[r²SCAN] amorphous In-Ga-Zn oxide (In:Ga:Zn = 4:2:3), O atom (bonded to 3 In; 2.82 Å from the defect) at an O vacancy holding one H (charge +1; as H on metal; the missing O was bonded to 2 In and 1 Ga; nearest metals Ga at 1.6 Å, In at 2.1 Å, In at 2.9 Å, In at 3.1 Å and Ga at 3.2 Å) (remark: such values missed their lab check; a learned potential made the glass): quadrupole coupling C_Q of ¹⁷O = 4.51 MHz, field-gradient asymmetry η = 0.39
[r²SCAN] TiSi2 in Fddd, tantalum-for-silicon substitution: Bader charge of Ta = 0.39 e, magnetic moment of Ta = 0.0 μB, relaxation volume = 8.4 Å³, shortest Ta-Ti distance = 2.62 Å, shortest Ta-Si distance = 2.64 Å
[PBEsol ΔSCF on HSE06 geometries] HfO2/SiO2/Si(001), O atom (bonded to 2 Si at 1.63 to 1.64 Å with an angle of 136°; 2.5 Å from the defect's centre; 0.6 Å into the amorphous SiO2 from the Si/SiO2 interface at the channel's upper face) at interstitial H (charge +1; 1.3 Å into the amorphous SiO2 from the Si/SiO2 interface at the channel's upper face) in a stack (remark: atoms' shifts narrowly missed their lab check; one small model of the interface; not converged with the cell's size): core-level O 1s binding-energy shift (relative to the same atom without the defect) = 0.04 eV, initial-state part of the O 1s shift (relative to the same atom without the defect) = 0.28 eV
[r2SCAN+rVV10] initially bare Ir(111), after adsorbing 15.7 S per nm², 0.76 nm² cell (remark: a rebuilt layer, which a real surface needn't reach): mean Bader charge (added S bonded to 4 Ir, with at least one of those over 0.6 Å above it) = -0.27 e, mean S-Ir bond length (added S bonded to 4 Ir, with at least one of those over 0.6 Å above it) = 2.319 Å
[RPBE//r2SCAN+rVV10] Si(111), with one H on each top Si atom, reaction Si-H* + SiCl4 → Si-SiCl3* + HCl (ligand exchange on a hydrogen-ended surface), 1.15 nm² cell (remark: not checked against measurements): adsorption energy before reaction (negative if bound) = 0.14 eV, reaction energy (from the separated reactants to the separated products) = 0.99 eV, reaction energy (from the separated reactants to the separated products, at the best site found) = 0.96 eV, reaction energy (from the separated reactants to the adsorbed products, before desorption) = 1.05 eV, desorption energy of the gaseous product = -0.06 eV
[transition-state theory with Eckart tunneling on PW6B95-D3(BJ)//ωB97X-D3(BJ)] SnCl4 + Al(C2H5)3 → Sn(C2H5)Cl3 + Al(C2H5)2Cl (gas-phase ligand exchange) (remark: not checked against measurements; overstated, as the saddle lies below the reactants): log10 of the rate constant in cm³ molecule⁻¹ s⁻¹ (100 °C, high-pressure limit) = -13.6, log10 of the rate constant in cm³ molecule⁻¹ s⁻¹ (200 °C, high-pressure limit) = -14.0, log10 of the rate constant in cm³ molecule⁻¹ s⁻¹ (300 °C, high-pressure limit) = -14.2, log10 of the rate constant in cm³ molecule⁻¹ s⁻¹ (400 °C, high-pressure limit) = -14.4
[r2SCAN+rVV10 on r2SCAN geometries] Cu in Fm-3m, cleavage along a (111) plane doped with Ag at Cu sites, 4.52 Ag per nm² or 1 per 4 primitive cells of the plane, neutral cell, cut between atomic planes 2.06 Å apart (remark: the same calculation in r2SCAN missed its lab check): change in the relaxed work of separation per Ag atom (its segregation energy from the crystal to the new surface, negative if it embrittles) = -0.55 eV, relative change in the relaxed work of separation (from the pure crystal's) = -10.8 %
[scalar-relativistic r2SCAN] isolated neutral Xe–Cs atom pair, lowest electronic state found, spin-unrestricted: expectation value of S² (2.4 Å apart) = 0.75, expectation value of S² (2.6 Å apart) = 0.75, expectation value of S² (2.8 Å apart) = 0.75, expectation value of S² (3 Å apart) = 0.75, expectation value of S² (3.25 Å apart) = 0.75, expectation value of S² (3.5 Å apart) = 0.75
[CCSD(T)//ωB97X-D3(BJ)] reaction MoO2S(g) + e⁻ → MoOS⁺(g) + O(g) + 2e⁻ (remark: not checked against measurements; some of this molecule's thresholds have a large triples correction; spin-contaminated): thermochemical threshold energy at 0 K = 14.13 eV
[r2SCAN+rVV10] amorphous SiO2 with 4.1 OH per nm², reaction O-H* + Hf(OiPr)4 → O-Hf(OiPr)3* + iPrOH (Hf(OiPr)4 = tetraisopropoxohafnium), 1.45 nm² cell (remark: this method missed its lab check on barriers; a lower path may exist; one patch of a glass that a learned potential made; the slab has a lower form): activation barrier (from the adsorbed state) = 0.36 eV, transition-state energy (relative to the separated reactants) = -1.32 eV
[r²SCAN] zincite (ZnO), defect pair of a fluorine-for-oxygen substitution and a nitrogen-for-oxygen substitution, charge 0, Cs symmetry, atom: the defect's N, with 4 Zn as neighbours: on-site force constant (stiffest axis, with all other atoms held) = 21.8 eV/Å², on-site force constant (middle axis, with all other atoms held) = 19.2 eV/Å², on-site force constant (softest axis, with all other atoms held) = 14.5 eV/Å²
[ωB97M-V/C-PCM//B3LYP-D4] aqueous cleavage of the Si-O bond of Si(CH3)2(CH2OC(O)(C(CH3)(=CH2)))-OCH3 by OH⁻, 3 further explicit waters, etchant at 1 mol/L, associative path (remark: this method missed its lab check; the change with temperature is unreliable): log10 of the Eyring rate per bond in s⁻¹ (80 °C, 1 mol/L of etchant) = 3.1
[HSE06 (partly with r2SCAN force constants) + T-matrix and Boltzmann transport] wurtzite GaN in P63mc, interstitial oxygen atom, charge +1, 1 unpaired electron, no free-carrier scattering, 1e20 defects/cm³ (remark: the same calculation in r2SCAN missed its lab check on dopants that give free carriers; the defect's scattering is probably a little low; leaves out scattering by the defect's spin or reorientation; from a small supercell, whose images affect the defect strongly): lattice thermal conductivity at 300 K (perpendicular to c) = 144 W/(m K), lattice thermal conductivity at 300 K (along c) = 136 W/(m K)
[ωB97M-V/SMD//B3LYP-D4 with 12 explicit outer waters and a learned potential's vibrations] aqueous conversion of [GeCl(OH)3] (tetrahedral, singlet) to [GeCl(OH)3(H2O)] (trigonal bipyramidal, singlet), balanced by liquid water (remark: not checked against measurements; unsure by about 10 kJ/mol): standard Gibbs energy change at 25 °C = 13.0 kJ/mol
[DFT-LDA] antipolar orthorhombic (Pbca) ZrO2 co-doped with 6.25 cat.% Al and 6.25 cat.% Ta, stress-free, one quasi-random Zr28Al2Ta2O64 cell (remark: not checked against measurements): energy relative to the polar Pca21 phase = 3.2 meV per formula unit
[B2GP-PLYP-D3(BJ)//ωB97X-D3(BJ)] gaseous GeFI3, name: fluorotriiodogermane (remark: not checked against measurements; probably a little low, as the bonds to iodine come out too short): vertical electron affinity = 1.39 eV, anion vertical detachment energy = 3.03 eV